We ran r²SCAN-D4//ωB97X-D3(BJ) on gaseous IrCp2 (name: bis(cyclopentadienyl)iridium) (remark: not checked against measurements) and found that its vertical ionization potential is 4.54 eV, its adiabatic ionization energy is 4.10 eV, its AEA is 0.51 eV and its vertical detachment energy (VDE) of the anion is 1.19 eV.
We ran r²SCAN ΔSCF on Zn on the Ga site neighboring a Sn atom occupying a Ga lattice site in InGaZnO4 (IGZO) (#10) (Ga and Zn ordered in rows, charge 0, atom: O with 3 Zn at 1.99 to 2.05 Å and 1 Sn at 2.07 Å, 2.0 Å from the defect) (remark: such values missed their lab check) and found that its O 1s core-level shift relative to the same site in the perfect crystal is 0.15 eV, its O 1s binding energy minus its site-averaged value in the defect-free lattice is 0.22 eV, its O 1s BE shift due to initial-state effects, relative to the same lattice site in the pristine bulk is 0.25 eV and its final-state contribution to the O 1s core-level shift relative to the same site in the perfect crystal is -0.10 eV.
When the gas-phase dissociation MoCl3(NCMe) → MoCl2(NCMe) + Cl (NCMe: acetonitrile) is calculated with r²SCAN-D4//ωB97X-D3(BJ) (remark: not checked against measurements), the bond dissociation energy D_0 is 2.98 eV.
When the reaction O-H* + Ru(chd)(CO)3 → O-Ru(CO)3(chd·H)* (Ru(chd)(CO)3 = tricarbonyl(1,3-cyclohexadiene)ruthenium) on TiN(111) ending in a complete oxygen layer at the would-be nitrogen sites, with every third O atom bonded to H (0.93 nm² cell) is calculated with rev-vdW-DF2//r²SCAN+rVV10 (remark: r2SCAN+rVV10 missed its lab check on barriers), the activation barrier relative to the adsorbed state is 2.22 eV and the ETS relative to the separated reactants is 1.48 eV.
We ran scalar-relativistic r²SCAN on an isolated pair of neutral Si and Sn atoms (lowest electronic state found, spin-unrestricted) and found that its Nα − Nβ at R = 2.2 Å is 2.
When an O atom (bonded to 1 Ga and 2 Zn; 2.50 Å from the defect) at an O vacancy holding two H (charge 0; as two H on metals; the missing O was bonded to 1 In, 2 Ga and 1 Zn; nearest metals Ga at 1.8 Å, Ga at 2.1 Å, In at 2.1 Å, Zn at 2.6 Å and Zn at 3.6 Å) in amorphous phase of In-Ga-Zn-O with 1:2:1 cation stoichiometry is calculated with HSE06 on r²SCAN geometries (remark: such values missed their lab check; a learned potential made the glass), the C_Q (e²qQ/h) of ¹⁷O is 4.54 MHz.
When interstitial F in amorphous In-Ga-Zn-O with an In:Ga:Zn atomic ratio of 3:1:2 (at a site where it rests at charge -1 as a fluoride ion, with F bonded to Ga at 2.06 Å, In at 2.07 Å, Zn at 2.35 Å, Fermi level at the conduction band minimum, against ½F2) is calculated with DD-PBE0 (remark: a learned potential made the glass; not checked against measurements; one site in one model), the formation energy of the defect in the -1 charge state is -3.12 eV.
We ran HSE06-D3(BJ) on r²SCAN+rVV10 geometries on one He atom on free-standing monolayer 1H-WSe2 with two Se vacancies, one in each face and as close as they can be (at the transition state for passing through) (remark: bonds of the sheet break open) and found that its calculated Eg at Γ (79-atom periodic sheet) is 0.91 eV.
When the reaction Ir(MeCp)(chd)* → Ir(cyclo[CH2CHCHCHCHCH])(MeCp)* + H* on Ir(111) precovered with 5.6 NH per nm² (1.61 nm² cell, chd: 1,3-cyclohexadiene) is calculated with harmonic transition-state theory on rev-vdW-DF2 (remark: this method missed its lab check on clean surfaces' barriers; the layer has a lower arrangement that the search missed; the search may have missed a lower arrangement of the layer; may be too fast, as any rise to the separated fragments isn't counted), the log10(k1/s⁻¹), forward step, T = 200 °C is 1.1, the log10(k1/s⁻¹), forward step, T = 300 °C is 3.1, the log10(k1/s⁻¹), forward step, T = 400 °C is 4.5 and the log10(sr) at 300 °C, with sr the reactive sticking coefficient without blocking by the layer is -6.7.
We ran r²SCAN+rVV10 on Mg-doped polar orthorhombic ZrO2 (Pca2₁) with Mg on 3.12% of cation sites and charge-compensating vacancies on 1.56% of O sites ((001) film at +3% biaxial strain, one quasi-random Zr31MgO63 cell, single domain, axis 1 the long one and 3 along the polarization as counted from fluorite) (remark: not checked against measurements) and found that its elastic stiffness coefficient c11 (Voigt notation) is 165 GPa, its elastic stiffness coefficient c22 (Voigt notation) is 329 GPa, its elastic stiffness coefficient c33 (Voigt notation) is 327 GPa, its elastic stiffness coefficient c23 (Voigt notation) is 98 GPa, its elastic stiffness coefficient c13 (Voigt notation) is 48 GPa and its elastic stiffness coefficient c12 (Voigt notation) is 29 GPa.
We ran optB88-vdW//rev-vdW-DF2 on the reaction Ru(CH2CHCHCH)(PhEt)* → Ru(PhEt)* + CH2CHCHCH* on Ru(0001) (PhEt: ethylbenzene) (remark: this method puts whole depositions too far uphill) and found that its reaction energy E_rxn, non-interacting separate adsorbates is -0.27 eV.
We ran transition-state theory on rev-vdW-DF2//r²SCAN+rVV10 on the reaction [C6H6N]* + RuCp2 → C5H5* + [C6H6N]Ru(C5H5) (RuCp2 = bis(cyclopentadienyl)ruthenium) at a full inhibitor layer of aniline (bound by aniline → C6H6N* + ½ H2; 5.4 per nm²) on bare Cu(111) (1.48 nm² cell, gas at 10 Pa) (remark: not checked against measurements; a higher saddle may lie on the way; a surface atom is drawn up, over an unknown barrier; an inhibitor lifts off the surface, over an unknown barrier; from a constrained structure, not a true saddle; includes a rearrangement of the surface; the products lie above the transition state; the top may be a constrained point on the way into the layer; with estimated vibrations) and found that its log10(net TOF / s⁻¹) at 150 °C, without competing reactions is -35.2, its log10(net TOF / s⁻¹) at 250 °C, without competing reactions is -28.4 and its log10(net TOF / s⁻¹) at 350 °C, without competing reactions is -23.8.
We ran ωB97X-D3(BJ) on gaseous AlH(NMe2)2 (name: bis(dimethylamido)hydridoaluminium) and found that its distance from the aluminum centre to a ligand hydrogen atom is 1.582 Å, its distance from the aluminum centre to a ligand nitrogen atom is 1.777 Å, its H–Al–N valence angle is 118 degrees and its θ(N–Al–N) is 123 degrees.
When an N atom (in a molecule with no bond to the surface; bonded to 2 C and Si; accepting an H bond from O) of intact adsorbed SiH2(NEt2)2 on amorphous SiO2 bearing 4.1 OH groups per square nanometer (coverage 0.69 per nm²) is calculated with r²SCAN on r²SCAN+rVV10 geometries (remark: one small patch, and a learned potential made the glass; the surface is metastable, as it has a lower form), the ground-state q_Bader(N) is -1.52 e, the Bader charge on N in the core-hole state, including the charge of the hole is -1.34 e and the core-hole-induced increase in the adsorbate's Bader electron count (overestimates CT) is 0.10.
We ran PBE0-D3(BJ) on the gas-phase reaction Sb(NMe2)3 + NH3 → Sb(NH2)(NMe2)2 + HNMe2 (remark: not checked against measurements; the barrier from the reactants' complex may be much higher) and found that its enthalpy of activation at 298 K (one step, relative to separated reactants) is 62.8 kJ mol⁻¹ and its activation entropy ΔS‡ at 298 K and 1 bar, elementary step, referenced to the isolated reactants is -159 J/(mol K).
We ran rev-vdW-DF2 on the reaction C2H6* → 2 CH3* on Si-terminated C49-TiSi2(021) (axes a < c < b) (remark: this method missed its lab check) and found that its ETS − EIS, with the adsorbed reactant as initial state is 2.22 eV and its apparent activation energy relative to the gas-phase reactant is 2.02 eV.
When the reaction Si-H* + SiH3Cl → Si-Cl* + SiH4 on Si(110) surface with each topmost Si atom capped by one hydrogen atom (1.25 nm² cell) is calculated with optB88-vdW//r²SCAN+rVV10 (remark: r2SCAN+rVV10 missed its lab check on barriers), the activation barrier relative to the adsorbed state is 1.79 eV and the ETS relative to the separated reactants is 1.50 eV.
When cubic perovskite Rh3ScB is calculated with r2SCAN, the a is 4.092 Å. Experiment gives Rh3ScB (Pm-3m) a = 4.078 Å (antiperovskite).
We ran r²SCAN+rVV10 on Sr-doped polar orthorhombic HfO2 (Pca2₁) with Sr on 3.12% of cation sites and charge-compensating vacancies on 1.56% of O sites ((001) film at -2% biaxial strain, one quasi-random Hf31SrO63 cell, uniform polarization reversal with oxygen crossing the cation planes, through Pbcm) and found that its cell volume per cation at the saddle point is 32.27 Å3 and its calculated VBM–CBM gap (at the transition state) is 3.86 eV.
We ran r2SCAN on Cl at the Cu(111)/TaN(0001) coincidence interface with Ta-terminated WC-type TaN (most stable site, one solute atom per 0.66 nm², matched at 4:3 surface cells, rotated by 30°, TaN strained by -0.6% and -0.6%) (remark: an idealized interface, with no sites tried inside the TaN) and found that its nearest Cu neighbour distance from the Cl solute is 2.23 Å, its nearest Ta neighbour distance from the Cl solute is 2.34 Å, its Q_Bader(Cl solute) is -0.79 e and its atomic volume of the Cl solute (Voronoi) is 14.0 Å3.
We ran harmonic transition-state theory on rev-vdW-DF2 on bond scission in HN(CH3)2* yielding N(CH3)2* + H* on Si-terminated HfSi(210) (axes chosen so that b < c < a) (remark: this method missed its lab check on barriers) and found that its log10(k1/s⁻¹), forward step, T = 200 °C is 4.0, its log10(k1/s⁻¹), forward step, T = 300 °C is 5.6, its log10(k1/s⁻¹), forward step, T = 400 °C is 6.8, its log₁₀(k_−1/s⁻¹), reverse step, per site with θ = 1 for each reacting adsorbate, T = 300 °C is 7.1 and its reactive sticking coefficient at 300 °C (log10) is 0.0.
When a substrate-free HfO2 film with a thickness of 8 cation layers, cut parallel to the (101) plane of the polar Pca21 crystal (polar axis c, with 3 NH3 taken up on each face per 36 Å² cell) is calculated with LDA on r²SCAN+rVV10 geometries (remark: not checked against measurements; includes the effect of the field from its faces' net charge; it may have no barrier to the lower form; only metastable), the slab energy in excess of the bulk crystal and free NH3 at 0 K, divided by the total area of both surfaces is 0.404 J/m^2, the relative energy ΔE taking the bulk m-phase (P21/c) and isolated NH3 at 0 K as zero is 163.2 meV per cation and the [E(slab + n NH3) − E(bare slab) − n E(NH3)]/n is -1.365 eV.
When an O atom (bonded to 3 In and 1 Ga; 2.94 Å from the defect) at interstitial H (charge -1; as a hydroxyl; nearest metals Ga at 2.4 Å, Ga at 2.5 Å, In at 2.7 Å, In at 2.7 Å and Ga at 2.7 Å) in amorphous InGaO_x (In/Ga = 1/1) is calculated with HSE06 on r²SCAN geometries (remark: such values missed their lab check; a learned potential made the glass; metals trap two of the electrons, and in HSE06 such forms are almost never as stable as charge +1; includes a lasting rearrangement of the glass), the C_Q (e²qQ/h) of ¹⁷O is -3.36 MHz.
When antipolar orthorhombic (Pbca) Hf0.5Zr0.5O2 with Ce on 12.5% of the cation sites (stress-free, one quasi-random Hf14Zr14Ce4O64 cell) is calculated with r²SCAN+rVV10, the shortest pseudocubic lattice parameter is 5.072 Å, the intermediate pseudocubic lattice parameter is 5.120 Å and the largest pseudocubic lattice parameter is 5.276 Å.